orthorhombic Sr₂PtAuIn₄ (Amm2) by r²SCAN → density of states at the Fermi level with spin-orbit coupling 0.40 per eV per atom
tetragonal CuMn₂GeS₄ (I-42m) by r²SCAN → ⟨q_Bader⟩(Cu) 0.56 e, ⟨q_Bader⟩(Mn) 1.20 e, ⟨q_Bader⟩(Ge) 1.07 e, ⟨q_Bader⟩(S) -1.00 e
tetragonal BaCuSnP (P4/nmm) by r²SCAN+rVV10 → formation energy per atom -0.6 eV atom⁻¹
orthorhombic Sr₂NiNpS₅ (Cmc2₁) by r²SCAN shifted to the HSE06 gap → theoretical absorption onset relative to the band gap 0.05 eV, photon energy hν at the 10 per micron onset of direct absorption 2.51 eV, linear absorption coefficient (direct transitions, 589 nm) 2.6 per μm, ideal solar cell efficiency for a 0.5 μm thick absorber with direct absorption only 21.2 %